First-principles data

Crystal, Space group, Case, Method, Remark, Result
BaSe2S, #113, -3% uniaxial strain parallel to [100], HISS, without LO-TO splitting, highest-frequency Γ mode without LO–TO splitting 419 cm^-1
ordered Mg0.5Zn0.5S, #33, -, DFT-HSE06, -, V/N 21 A^3/atom
Gd3ScS, Pm-3m, -, DFT-HSE06, -, magnetic moment 5.0 μB/atom
Ni4PtMn, #65, +1.5% uniaxial strain parallel to [100], DFT-PBEsol, -, "mean density of states in a window of roughly ±0.2 eV centred on E_F 1.055 states/eV per atom; spin polarization near E_F -32.12 %; highest spin magnetic moment among all atomic sites 3.290 μ_B; strain energy per atom 1.515 meV atom⁻¹; σ (uniaxial, tension positive) 2.790 GPa"